Calculated properties

Compound, Symmetry, Case, Functional, Remark, Result
gaseous TaCl2Br, -, name: bromodichlorotantalum, binary-encounter-Bethe (BEB) theory on G0W0 levels//ωB97X-D3(BJ), not checked against measurements; a ground state's spin is unsure, peak total electron-impact ionization cross section 16.2 Å²; electron energy at the peak of the ionization cross section 64 eV
reaction Rh(acac)(cod)* + O* → Rh(cod)* + CH3C(O)2CHC(CH3)O* on Rh(100), -, "acac: acetylacetonate, cod: 1,5-cyclooctadiene", harmonic transition-state theory on r2SCAN+rVV10//rev-vdW-DF2, "the same calculation in rev-vdW-DF2 missed its lab check on barriers; only an estimate, as no saddle converged", "log10 of the forward rate constant in s⁻¹ (200 °C, per site at unit coverages) 1.8; log10 of the forward rate constant in s⁻¹ (300 °C, per site at unit coverages) 3.6; log10 of the forward rate constant in s⁻¹ (400 °C, per site at unit coverages) 4.9; log10 of the backward rate constant in s⁻¹ (300 °C, per site at unit coverages) 7.9"
"thermally activated ALD of Ir on the (100) face of iridium by dosing Ir(EtCp)(1,5-COD) and then N2H4", -, "doses: 10 Pa for 2 s then 100 Pa for 10 s, with 5 s purges, cod: 1,5-cyclooctadiene", a mean-field microkinetic model on rev-vdW-DF2 (worse than guessing on published processes), "this model missed its lab check; the model has no sink for the precursor's carbon, so any that stays limits growth; no growth of Ir, with solid C favoured; that may be false, as this functional puts deposition too far uphill", net Ir growth per cycle (100 °C) 0.00 atoms/nm²; net Ir growth per cycle (200 °C) 0.00 atoms/nm²; net Ir growth per cycle (300 °C) 0.025 atoms/nm²
ordered Hf0.5Zr0.5O2, Pc, "complex of lanthanum replacing hafnium and tantalum replacing hafnium, ordered alloy, lowest-energy configuration for each charge state", r²SCAN, the spin is unsure; not checked against measurements, "relaxation volume (charge -2, Fermi level at the valence band top) 14.2 Å³; relaxation volume (charge -2, Fermi level at the conduction band bottom) 10.0 Å³; slope of the formation energy with tensile biaxial strain in the (001) plane (charge -2, Fermi level at the valence band top) -163 meV/%; slope of the formation energy with tensile strain under uniaxial stress along [100] (charge -2, Fermi level at the valence band top) -25 meV/%"
W-for-Si substitution at the (113) twin boundary of C54-TiSi2, -, "1.4 solutes/nm², a < b < c setting", RPBE, not checked against measurements, segregation energy from the same sort of site in bulk TiSi2 (negative if bound) (most stable site) -1.65 eV
W_Hf defect near the amorphous HfO2/1L WSe2 interface, -, "within a-HfO2, 2.7 Å beyond interface 1, first shell of 7 O", HISS, one site in one model; the same calculation in HSE06 missed its lab check, effective correlation energy U (charge +1) 0.90 eV
GaN, -, "complex of indium replacing gallium and magnesium replacing gallium, charge 0, spin 1/2, about C1 symmetry, nucleus: In with 4 N at 2.07 to 2.13 Å, part of the defect, 4.6 Å from the atom with the most spin", HSE, may not be the lowest state of this charge; the cell is far too small for this state; sensitive to the k-mesh; the isotropic part lacks core polarization, principal ¹¹⁵In hyperfine value (smallest in size) -61.0 MHz; principal ¹¹⁵In hyperfine value (middle in size) -69.9 MHz; principal ¹¹⁵In hyperfine value (largest in size) -70.5 MHz
Ti 4-mer on Si(111) with a complete CH3 termination of one CH3 on every top Si atom, -, "minimum-energy configuration found, non-reacted with the surface", HSE06+D3(BJ)//r2SCAN+rVV10, "the same calculation in r2SCAN+rVV10 missed its lab check; includes a change of depth between the clusters; a much lower form may have been missed; rests on an intact structure that is metastable against reacting with the surface; the program warned about an electronic state; the flat form may be barely stable, or a saddle", energy to split into adsorbed clusters of 2 and 2 atoms 0.20 eV
β-Si3N4, P63/m, "C on Si's site next to Hf on Si's site, charge -3, spin 1/2, about C1 symmetry, nucleus: Hf with 5 N at 2.03 to 2.32 Å, part of the defect, 3.17 Å from the atom with the most spin", PBEsol on HSE06 geometries, the isotropic part lacks core polarization, isotropic ¹⁷⁷Hf hyperfine coupling a -2.01 MHz; axial ¹⁷⁷Hf hyperfine coupling b (A∥ = a + 2b) 6.66 MHz
clean AlN (10-10), -, "neutral Y atom on Al's site, A = 1.23 nm² per surface cell", rev-vdW-DF2//r2SCAN+rVV10, r2SCAN+rVV10 missed its lab check, segregation energy from the sixth atomic layer to the top atomic layer (negative if favourable) -2.28 eV; segregation energy from the sixth atomic layer to the second atomic layer (negative if favourable) -0.37 eV; segregation energy from the sixth atomic layer to the fourth atomic layer (negative if favourable) -0.07 eV
2D In2O3 monolayer of the α-In2Se3 structure type, -, "relaxed starting from the polar arrangement, bottom metal 4-fold, top metal 6-fold coordinated", GGA-PBEsol, not checked against measurements; another form is lower than the polar one, valence band maximum relative to the vacuum above -7.978 eV; conduction band minimum relative to the vacuum above -7.618 eV
the gas-phase dissociative ionization e⁻ + CoCp(CO)(py) → CoCp(CO)⁺ + pyridine + 2 e⁻, -, py: pyridine, PBE0-D3(BJ)//ωB97X-D3(BJ), not checked against measurements; a ground state's spin is unsure, thermochemical threshold energy at 0 K 7.89 eV